DFT results

A neutral Ge-site vacancy (VGe) in stannite-type CdCu2GeTe4 (Ge-rich) was studied in r²SCAN+rVV10, where its unrelaxed formation energy E_f equals 2.11 eV.
Within r2SCAN, a neutral Nb-site vacancy (VNb) in Nb3NiS6 in #182 (site 2a at 0 0 0, Nb-rich) is found to have an unrelaxed formation energy E_f of 5.36 eV.
Within r2SCAN, a neutral Ta-site vacancy (VTa) in Ta2Zr3C5 in #166 (Ta-rich) is found to have an unrelaxed formation energy E_f of 7.45 eV.
Within r2SCAN, a neutral Ho-site vacancy (VHo) in TiHoGe in #129 (Ho-rich) is found to have an unrelaxed formation energy E_f of 3.58 eV.
Within r2SCAN, a neutral Ti-site vacancy (VTi) in SnTiO4 in #8 (site 2a at 0 0 0, Ti-rich) is found to have an unrelaxed formation energy E_f of 17.32 eV and a variation of the total magnetic moment of 2 μ_B.